optB88-vdW//r2SCAN+rVV10 predicts that the reaction [C4H10O3P]* + Mo(CO)6 → [C4H10O3P]Mo(CO)5* + CO at a full inhibitor layer of butylphosphonic acid (bound by BuPO3H2 + OH* → PC4H10O3* + H2O; 3.4 per nm²) on amorphous SiO$_2$ with 4.1 OH/nm² (supercell area of 1.45 nm²) (remark: not checked against measurements; an unconfirmed saddle; one patch of a glass that a learned potential made; the slab has a lower form) has a transition-state energy relative to the separated reactants of 0.42 eV and an energy barrier with respect to the adsorbed state of 1.44 eV.